Q: What does DFT (PBEsol) give for Sb2TlO4F (C2/m)?
A: The average distance from the Sb site to its 8 nearest neighbors is 2.489 angstrom.